First-principles data

We ran r2SCAN-D4/SMD//B3LYP-D4 on the aqueous cleavage of the Si-O bond of Si(OH)2-O in the ring Si(OH)2O(Si(OH)2O)3 (a cluster model of SiO2) by OH⁻ (3 further explicit waters, etchant at 1 mol/L, associative path) (remark: this method missed its lab check) and found that its ΔG_RC relative to isolated reactants (T = 25 °C) is -59.0 kJ/mol, its ΔG‡(TS1) vs. separated reactants (Si–O formation + H transfer, 25 °C) is -15.9 kJ/mol, its free energy of the adduct intermediate relative to the isolated reactants at 25 °C is -18.5 kJ/mol, its free energy of the second transition state (Si–O bond breaking) relative to the isolated reactants at 25 °C is -2.9 kJ/mol and its G_rel of the product complex (25 °C, reference: infinitely separated reactants) is -46.3 kJ/mol.

When the acid hydrolysis of the B–F bond in [B(OH)2F–F]⁻ by H3O⁺ in aqueous solution (3 more waters included explicitly, 1 mol dm⁻³ etchant, proceeds dissociatively) is calculated with LC-ωPBE-D3(BJ)/SMD//B3LYP-D4 (remark: this method missed its lab check), the ΔG_RC relative to isolated reactants (T = 25 °C) is 4.0 kJ/mol, the Gibbs energy of the first transition state relative to the separated reactants (B-F breaks and H transfer, 25 °C) is 55.9 kJ/mol, the intermediate-state free energy ΔG measured from the separate reactants at 25 °C (bond ruptured, nothing bound in its place) is 32.4 kJ/mol, the ΔG‡(TS2) with respect to the separated reactants for B–O bond formation at 25 °C is 57.0 kJ/mol and the G_rel of the product complex (25 °C, reference: infinitely separated reactants) is 24.8 kJ/mol.

When the aqueous cleavage of the Al-O bond of [Al(OH)3-OSi(OH)3]⁻ (a cluster model of a silicate of Al) by acid hydrolysis with H3O⁺ (3 additional explicit water molecules, 1 M etchant, hydrolysis) is calculated with PBE0-D3(BJ)/SMD//B3LYP-D4 (remark: this method missed its lab check; includes the metal's uptake of water; the metal may hold too few waters; forms with a further bridge, which can be much lower, were left out), the ΔG_RC relative to isolated reactants (T = 25 °C) is -28.7 kJ/mol, the transition-state Gibbs energy with respect to the separated reactants (Al–O scission, 25 °C) is 18.3 kJ/mol and the G_rel of the product complex (25 °C, reference: infinitely separated reactants) is -6.2 kJ/mol.

When the combined attack of HF and H3O⁺ on a GeF3-OGe(OH)3 cluster representing GeO2 with Ge–O bond rupture in aqueous medium (1 M pre-complexed etchant, +3 explicit H2O, associative route) is calculated with PBE0-D3(BJ)/SMD//B3LYP-D4 (remark: this method missed its lab check), the ΔG_RC relative to isolated reactants (T = 25 °C) is 26.9 kJ/mol, the Gibbs free energy at 25 °C of adduct intermediate Int1 referenced to the infinitely separated reactants is -2.9 kJ/mol, the relative Gibbs energy of TS2 (Ge-F formation and H transfer, 25 °C, separated reactants = 0) is 23.0 kJ/mol, the ΔG(separated reactants → adduct Int2) at 25 °C is -26.1 kJ/mol, the ΔG(separated reactants → adduct IM3) at 25 °C is -22.7 kJ/mol and the G_rel of TS4 (Ge-O scission, H transfer, T = 25 °C, isolated reactants as zero) is 10.7 kJ/mol.

We ran ωB97M-V/SMD//B3LYP-D4 on the aqueous oxidation of the Ge-Si bond of GeH2(SiH3)-SiH3 (a cluster model of SiGe) by H2O2 with H3O⁺ (3 further explicit waters, etchant at 1 mol/L, its parts already together, one-step oxidation) (remark: this method missed its lab check) and found that its ΔG_RC relative to isolated reactants (T = 25 °C) is 24.1 kJ/mol and its G_rel of the product complex (25 °C, reference: infinitely separated reactants) is -407.1 kJ/mol.

When the aqueous cleavage of the Si-C bond of Si(OH)2F-CH3 (a cluster model of a low-k organosilicate) by OH⁻ (3 further explicit waters, etchant at 1 mol/L, associative path) is calculated with r2SCAN-D4/SMD//B3LYP-D4 (remark: this method missed its lab check), the ΔG_RC relative to isolated reactants (T = 25 °C) is -19.5 kJ/mol, the ΔG‡(TS1) vs. separated reactants (Si–O formation + H transfer, 25 °C) is 32.5 kJ/mol, the free energy of the adduct intermediate relative to the isolated reactants at 25 °C is 4.3 kJ/mol, the Gibbs energy at 25 °C of the second activated complex (Si–C bond scission and 2 hydrogen transfers) taking the separated reactants as zero is 113.6 kJ/mol and the G_rel of the product complex (25 °C, reference: infinitely separated reactants) is -111.7 kJ/mol.

When Si–N bond cleavage in Si(CH3)(NH2)2-NHSiH3 (a cluster model of SiCN) by HF in aqueous solution (3 additional explicit H₂O, etchant at 1 mol L⁻¹, associative reaction path) is calculated with LC-ωPBE-D3(BJ)/SMD//B3LYP-D4 (remark: this method missed its lab check), the ΔG_RC relative to isolated reactants (T = 25 °C) is -5.9 kJ/mol, the ΔG‡(TS1) vs. separated reactants (Si–O formation, 25 °C) is 20.5 kJ/mol, the Gibbs free energy at 25 °C of adduct intermediate Int1 referenced to the infinitely separated reactants is -6.0 kJ/mol, the relative Gibbs energy of TS2 (2 H transfers, 25 °C, separated reactants = 0) is 8.6 kJ/mol, the ΔG(separated reactants → adduct Int2) at 25 °C is -3.5 kJ/mol and the relative free energy of TS3 (2 H transfers, 25 °C, isolated reactants = 0) is -5.7 kJ/mol.

We ran LC-ωPBE-D3(BJ)/SMD//B3LYP-D4 on the aqueous cleavage of the Ge-O bond of Ge(OH)2F-OSiH3 (a cluster model of SiGe's oxide) by HF (3 further explicit waters, etchant at 1 mol/L, associative path) (remark: this method missed its lab check) and found that its ΔG_RC relative to isolated reactants (T = 25 °C) is 19.8 kJ/mol, its ΔG‡(TS1) vs. separated reactants (Ge–F formation + H transfer, 25 °C) is 27.6 kJ/mol, its Gibbs free energy at 25 °C of adduct intermediate Int1 referenced to the infinitely separated reactants is 4.7 kJ/mol, its relative Gibbs energy of TS2 (Ge-O formation and H transfer, 25 °C, separated reactants = 0) is 25.8 kJ/mol, its ΔG(separated reactants → adduct Int2) at 25 °C is 8.2 kJ/mol and its ΔG(separated reactants → adduct IM3) at 25 °C is 35.0 kJ/mol.

We ran PBE0-D3(BJ)/SMD//B3LYP-D4 on Ti–O bond cleavage in TiF3-OTi(OH)3 (a cluster model of TiO2) by HCl in aqueous solution (pathway with the new ligand coordinating to the metal first, 3 additional explicit waters, preformed etchant complex at 1 mol/L) (remark: this method missed its lab check; includes the metal's uptake of water; the metal may hold too few waters; forms with a further bridge, which can be much lower, were left out) and found that its ΔG_RC relative to isolated reactants (T = 25 °C) is -20.5 kJ/mol, its ΔG‡(TS1) vs. separated reactants (Ti–Cl formation, 25 °C) is -3.2 kJ/mol, its ΔG(INT1) at 25 °C relative to separated reactants (scissile bond intact, incoming non-water ligand coordinated to the metal) is -25.5 kJ/mol, its free energy of the hydrogen-transfer transition state TS2 with respect to the isolated reactants at 25 °C is -0.1 kJ/mol, its Gibbs energy of the 2nd intermediate with respect to the infinitely separated reactants at 25 °C (bond retained, new group other than water coordinated to the metal) is -7.5 kJ/mol and its ΔG(TS3, Ti–O cleavage) vs. separated reactants at 25 °C is 29.8 kJ/mol.

When rupture of the silicon–oxygen bond of the low-k organosilicate model compound Si(CH3)(OH)2-OSiH3 by H3PO4 in an aqueous medium (3 additional explicit H₂O, etchant at 1 mol L⁻¹, associative reaction path) is calculated with r2SCAN-D4/SMD//B3LYP-D4 (remark: this method missed its lab check), the ΔG_RC relative to isolated reactants (T = 25 °C) is 13.2 kJ/mol, the ΔG‡(TS1) vs. separated reactants (Si–O formation, 25 °C) is 67.8 kJ/mol, the free energy of the adduct intermediate relative to the isolated reactants at 25 °C is 62.3 kJ/mol, the Gibbs free energy of TS2 (Si–O bond cleavage with H transfer) relative to the separated reactants at 25 °C is 75.2 kJ/mol and the G_rel of the product complex (25 °C, reference: infinitely separated reactants) is 14.8 kJ/mol.

When the H3PO4-facilitated splitting of the Si–N linkage of Si(NH2)F2-N(SiH3)2 (a molecular model of silicon nitride) by water in aqueous media (3 additional explicit H₂O, etchant at 1 mol L⁻¹, associative reaction path) is calculated with PBE0-D3(BJ)/SMD//B3LYP-D4 (remark: this method missed its lab check), the ΔG_RC relative to isolated reactants (T = 25 °C) is 34.3 kJ/mol, the Gibbs free energy at 25 °C of adduct intermediate Int1 referenced to the infinitely separated reactants is 5.8 kJ/mol, the ΔG(separated reactants → adduct Int2) at 25 °C is -17.1 kJ/mol, the free energy of the Si–O bond-forming transition state TS3 relative to the isolated reactants at 25 °C is 7.7 kJ/mol, the ΔG(separated reactants → adduct IM3) at 25 °C is -20.9 kJ/mol and the G_rel of TS4 (Si-O scission, H transfer, T = 25 °C, isolated reactants as zero) is 4.0 kJ/mol.

When Si–O bond cleavage in the aluminum silicate cluster model Si(OH)3–OAl(OH)2(H2O) by F⁻ in aqueous solution (3 additional explicit H₂O, etchant at 1 mol L⁻¹, associative reaction path) is calculated with PBE0-D3(BJ)/SMD//B3LYP-D4 (remark: this method missed its lab check; includes the metal's uptake of water; the metal may hold too few waters; forms with a further bridge, which can be much lower, were left out), the ΔG_RC relative to isolated reactants (T = 25 °C) is -24.0 kJ/mol, the ΔG‡(TS1) vs. separated reactants (Si–F formation, 25 °C) is 51.2 kJ/mol, the free energy of the adduct intermediate relative to the isolated reactants at 25 °C is 6.5 kJ/mol, the free energy of the second transition state (Si–O bond breaking) relative to the isolated reactants at 25 °C is 13.3 kJ/mol and the G_rel of the product complex (25 °C, reference: infinitely separated reactants) is -16.8 kJ/mol.

When Y–O bond cleavage in Y(OH)F(H2O)-OY(OH)2(H2O) (a cluster model of Y2O3) by HF in aqueous solution (3 additional explicit H₂O, etchant at 1 mol L⁻¹, path starting with binding of the new group at the metal center) is calculated with ωB97M-V/SMD//B3LYP-D4 (remark: this method missed its lab check; includes the metal's uptake of water; the metal may hold too few waters; forms with a further bridge, which can be much lower, were left out), the ΔG_RC relative to isolated reactants (T = 25 °C) is -106.6 kJ/mol, the ΔG‡(TS1) vs. separated reactants (Y–F formation, 25 °C) is -67.0 kJ/mol, the ΔG(INT1) at 25 °C relative to separated reactants (scissile bond intact, incoming non-water ligand coordinated to the metal) is -128.4 kJ/mol, the Gibbs energy of the 2nd intermediate with respect to the infinitely separated reactants at 25 °C (bond retained, new group other than water coordinated to the metal) is -84.8 kJ/mol, the ΔG(TS3, Y–O cleavage) vs. separated reactants at 25 °C is -83.6 kJ/mol and the G_rel of the product complex (25 °C, reference: infinitely separated reactants) is -90.4 kJ/mol.

We ran ωB97M-V/SMD//B3LYP-D4 on the aqueous cleavage of the Si-O bond of Si(OH)2-O in the ring Si(OH)2O(SiH2O)2 (a cluster model of strained SiO2) by HF with H3O⁺ (1 M pre-complexed etchant, +3 explicit H2O, associative route) (remark: this method missed its lab check) and found that its ΔG_RC relative to isolated reactants (T = 25 °C) is 30.2 kJ/mol, its ΔG‡(TS1) vs. separated reactants (Si–F formation + H transfer, 25 °C) is 61.9 kJ/mol, its Gibbs free energy at 25 °C of adduct intermediate Int1 referenced to the infinitely separated reactants is 49.0 kJ/mol, its free energy of the hydrogen-transfer transition state TS2 with respect to the isolated reactants at 25 °C is 49.8 kJ/mol, its ΔG(separated reactants → adduct Int2) at 25 °C is 38.4 kJ/mol and its G_rel of the product complex (25 °C, reference: infinitely separated reactants) is -1.5 kJ/mol.

When the aqueous cleavage of the Ge-Ge bond of Ge(GeH3)(OH)2-GeH3 (a cluster model of germanium) by water (helped by NH3) (3 further explicit waters, etchant at 1 mol/L, associative path) is calculated with PBE0-D3(BJ)/SMD//B3LYP-D4 (remark: this method missed its lab check), the ΔG_RC relative to isolated reactants (T = 25 °C) is 12.7 kJ/mol, the Gibbs free energy at 25 °C of adduct intermediate Int1 referenced to the infinitely separated reactants is 52.3 kJ/mol, the ΔG‡ of TS2 (Ge–Ge scission, 25 °C) measured from the separated reactants is 90.2 kJ/mol, the second-intermediate free energy referenced to the free reactants (bond broken, entering group bonded to the centre, 25 °C) is 78.3 kJ/mol, the Gibbs free energy change at 25 °C from the isolated reactants to the third transition state (transfer of hydrogen) is 96.8 kJ/mol and the G_rel of the product complex (25 °C, reference: infinitely separated reactants) is 16.8 kJ/mol.

We ran LC-ωPBE-D3(BJ)/SMD//B3LYP-D4 on the aqueous cleavage of the Si-Si bond of SiH2(OH)-SiH2PH2 (a cluster model of phosphorus-doped silicon) by OH⁻ (3 additional explicit H₂O, etchant at 1 mol L⁻¹, associative reaction path) (remark: this method missed its lab check) and found that its ΔG_RC relative to isolated reactants (T = 25 °C) is -9.9 kJ/mol, its free energy of TS1 with respect to the isolated reactants at 25 °C (Si–O formation with 2 H transfers) is 45.8 kJ/mol, its Gibbs free energy at 25 °C of adduct intermediate Int1 referenced to the infinitely separated reactants is 20.8 kJ/mol, its second-intermediate free energy referenced to the free reactants (bond broken, entering group bonded to the centre, 25 °C) is 7.5 kJ/mol, its Gibbs free energy change at 25 °C from the isolated reactants to the third transition state (transfer of hydrogen) is 12.8 kJ/mol and its G_rel of the product complex (25 °C, reference: infinitely separated reactants) is -90.7 kJ/mol.